Simulation summary

crystal  symmetry  system  functional  remark  result
tetragonal ZnKRbO₂  I4mm, No. 107  -  MACE-MPA-0 (machine-learned potential)  -  volume 23 Å³/atom
Zr2GaS4  P2/m  -  DFT (PBEsol)  -  volume 23 Å³/atom
tetragonal Zr₂SiSb₃  P4̄m2, No. 115  -  AM05  doubtful: it includes the strain energy of another functional's geometry  formation energy -0.7 eV/atom
WSTe  P-3m1  +1.6% biaxial strain in the (0001) plane  r2SCAN+D3(BJ)  -  lattice constant a 3.398 Å; lattice constant c 13.23 Å; density 8.625 g/cm³; mean distance to the nearest neighbour 2.533 Å; shortest distance from Te to its first shell of neighbours 2.713 Å; longest distance from Te to its first shell of neighbours 2.713 Å
Au2SbSn  Pm  -  DFT (PBEsol)  -  lowest optical phonon at the zone centre (negative if imaginary) 40.75 cm⁻¹; electron-phonon coupling constant λ 0.706; electrons' mean free path at 300 K 7.080 nm
monoclinic Pb₂Be₂PAs₃  C2, No. 5  -  r2SCAN meta-GGA  doubtful: the gap is so narrow that the bands may be crossed or inverted  calculated band gap 0.1 eV
orthorhombic AlB₂N₃  Cmc2₁, No. 36  +2% (001) biaxial strain  r2SCAN meta-GGA  without LO-TO splitting  highest zone-center phonon 1084 cm-1
orthorhombic AlCuNi  Imma, No. 74  -  EAM (force field)  doubtful: it relaxed to a cell whose proportions differ from the given one's by over 8%; without LO-TO splitting  highest zone-center phonon 481 cm-1